{"compound": "Al6P5N", "space_group": "P31m, No. 157", "system": "neutral P monovacancy (VP) (site 2 of 2), 36-atom supercell, elemental reference states", "method": "r2SCAN", "remark": "doubtful", "formation enthalpy [eV]": 4.5}
{"compound": "SnSi3Ge4", "space_group": "P3m1", "system": "neutral Si interstitial, 32-atom cell, from the pure elements", "method": "PBE", "remark": "doubtful: it includes the strain energy of another functional's geometry", "formation enthalpy [eV]": 1.7}
{"compound": "Ru2CoNiAl4", "space_group": "R-3m, No. 166", "system": "neutral Al monovacancy (VAl) (8-fold site), 32-atom supercell, elemental reference states", "method": "MACE-MPA-0 (machine-learned potential)", "formation enthalpy [eV]": 3.2}
{"compound": "lacunar spinel GaNb4Se8", "system": "neutral Nb monovacancy (VNb), 26-atom supercell, elemental reference states", "method": "PBE", "remark": "doubtful: it includes the strain energy of another functional's geometry", "formation enthalpy [eV]": 2.7}
{"compound": "kyanite (Al2SiO5)", "space_group": "P-1, No. 2", "system": "neutral Si monovacancy (VSi) (site 1 of 2), 32-atom supercell, elemental reference states", "method": "r²SCAN+D4", "remark": "doubtful: it includes the strain energy of another functional's geometry", "formation enthalpy [eV]": 15.1}
{"compound": "alpha-ZrSi", "space_group": "Pnma, No. 62", "system": "neutral Zr monovacancy (VZr), 32-atom supercell, Zr-rich conditions", "method": "LAK", "remark": "doubtful: it includes the strain energy of another functional's geometry", "formation enthalpy [eV]": 4.0}
{"compound": "antiperovskite Y3InC", "system": "neutral In monovacancy (VIn), 35-atom supercell, elemental reference states", "method": "PBEsol", "formation enthalpy [eV]": 3.8}
{"compound": "Cu2GaAlO4", "space_group": "P-3m1", "system": "neutral Ga-on-Cu antisite, 32-atom cell, from the pure elements", "method": "PBEsol", "formation enthalpy [eV]": 0.3}
{"compound": "In4GaP2Sb3", "space_group": "Cm, No. 8", "system": "neutral In antisite on the P site (InP) (next to 1 Ga and 3 In), 30-atom supercell, elemental reference states", "method": "PET-MAD-S 1.6 (machine-learned potential)", "formation enthalpy [eV]": 2.1}
{"compound": "Li2TaNbO6", "space_group": "R3", "system": "neutral H interstitial, 40-atom cell, from the pure elements", "method": "MACE-MPA-0 (machine-learned potential)", "formation enthalpy [eV]": 0.2}
{"compound": "HfTa4C5", "space_group": "R-3m, No. 166", "system": "neutral Hf monovacancy (VHf), 40-atom supercell, elemental reference states", "method": "r2SCAN", "formation enthalpy [eV]": 6.0}
{"compound": "SiO2", "space_group": "P1", "system": "neutral O vacancy (site 4 of 8), 24-atom cell, O-rich", "method": "r2SCAN", "remark": "doubtful: it includes the strain energy of another functional's geometry", "formation enthalpy [eV]": 6.0}
{"compound": "CoNiSi4", "space_group": "P4/mmm, No. 123", "system": "neutral Co monovacancy (VCo), biaxially strained by -2% in the (001) plane, supercell of 24 atoms, pure-element chemical potentials", "method": "PBEsol", "formation enthalpy [eV]": 3.1}
{"compound": "2H-MoTe2", "system": "neutral Mo monovacancy (VMo), 24-atom supercell, Te-rich conditions", "method": "rev-vdW-DF2", "remark": "doubtful", "formation enthalpy [eV]": 2.2}
{"compound": "Cd5HgTe6", "space_group": "P3m1", "system": "neutral Te-on-Cd antisite (site 2 of 5), 36-atom cell, from the pure elements", "method": "LDA", "formation enthalpy [eV]": 2.2}
{"compound": "Cu2O", "space_group": "Pn-3m, No. 224", "system": "neutral Cu monovacancy (VCu), 24-atom supercell, O-rich conditions", "method": "r2SCAN", "formation enthalpy [eV]": -0.1}
{"compound": "rhombohedral GeSe", "system": "neutral Se antisite on the Ge site (SeGe), 32-atom supercell, Se-rich conditions", "method": "PBEsol", "formation enthalpy [eV]": 0.8}
{"compound": "Ag2CO3", "space_group": "P21/m", "system": "neutral Ag interstitial, 36-atom cell, from the pure elements", "method": "PBEsol", "formation enthalpy [eV]": 2.4}
{"compound": "SiGe", "space_group": "P3m1, No. 156", "system": "neutral Ge antisite on the Si site (GeSi) (next to 1 Ge and 3 Si), 24-atom supercell, Ge-rich conditions", "method": "PET-OMat-S (machine-learned potential)", "formation enthalpy [eV]": 0.0}
{"compound": "MnBi2Te4", "system": "neutral Mn antisite on the Bi site (MnBi) in a sheet, 28-atom supercell, elemental reference states", "method": "PET-OMat-S+D3(BJ) (machine-learned potential)", "formation enthalpy [eV]": 0.2}
{"compound": "CeMg2Si2-type BaPd2As2", "system": "neutral interstitial H (H_i), 30-atom supercell, elemental reference states", "method": "PET-OMat-S (machine-learned potential)", "remark": "doubtful: it relaxed to a cell whose proportions differ from the given one's by over 8%", "formation enthalpy [eV]": 0.2}
{"compound": "TiAlC2", "space_group": "R-3m, No. 166", "system": "neutral Al antisite on the Ti site (AlTi), 28-atom supercell, elemental reference states", "method": "PET-OMat-S (machine-learned potential)", "formation enthalpy [eV]": 2.5}
{"compound": "Ba2LaTaO6", "space_group": "C2/m, No. 12", "system": "neutral O monovacancy (VO) (4-fold site), 30-atom supercell, elemental reference states", "method": "SCAN", "remark": "doubtful: it includes the strain energy of another functional's geometry", "formation enthalpy [eV]": 6.9}
{"compound": "CdCuSb", "space_group": "F-43m", "system": "neutral Cd-on-Cu antisite, 24-atom cell, from the pure elements", "method": "MACE-MPA-0 (machine-learned potential)", "formation enthalpy [eV]": 0.5}